## elementary step CNH* + * → NH* + C* on Ru(10-11)
optB88-vdW//rev-vdW-DF2 results
remark: the same calculation in rev-vdW-DF2 missed its lab check
intrinsic activation energy of the surface step, from the adsorbed reactant: 0.91 eV

## corundum (alumina), pair made of a H interstitial defect and Si substituting for Al (H(i)–Si(Al)), charge -1, spin 1/2, about C3 symmetry, nucleus: Al with 6 O at 1.84 to 1.98 Å, 3.2 Å from the atom with the most spin, mean of 3 alike
DD-PBE0 on HSE06 geometries results
remark: the isotropic part lacks core polarization
isotropic component of the aluminum-27 hyperfine interaction: 7.03 MHz
²⁷Al dipolar hyperfine coupling b (A∥ = a_iso + 2b): 0.82 MHz